Crystal & Symmetry & System & Theory & Remark & Result \\
\hline
FeGa$_2$Se$_4$ & I$\bar{4}$2m & - & PET-OMat-S (machine-learned potential) & - & atomic volume 25 Å³ per atom \\
Mg2HgZn2Te5 & Imm2 & neutral Hg interstitial, 30-atom cell & DD-r2SCANH & - & calculated max. energy gap near E$_F$ 1.739 eV; calculated HOMO-LUMO gap 1.739 eV \\
NiAg$_2$Cu$_4$ & I4mm & (100) slab, 4.1 Å thick film & DFT-HSE06 & doubtful: it includes the strain energy of another functional's geometry & surface energy γ 1.2 J/m² \\
Hf$_4$NbZn$_5$ & P4/mmm & (101) slab, 6.5 Å thick film & DFT-HSE06 & - & workfunction 4.1 eV \\
V$_2$SnO$_6$ & Cm & - & DFT-HSE06 & - & calculated E$_g$ 2.2 eV \\
Al2PAs & Pca21 & (100) surface, 10.2 Å film & SCAN & doubtful: it includes the strain energy of another functional's geometry & surface energy γ 0.7 J/m² \\
ZrTiTe3 & P21/m & (010) surface, 3.8 Å film & DFT-r2SCAN & - & surface energy γ 0.5 J/m² \\
Al$_2$SiTe & I$\bar{4}$2d & (110) slab, 18.9 Å thick film & HISS & doubtful: it includes the strain energy of another functional's geometry & surface energy γ 0.8 J/m² \\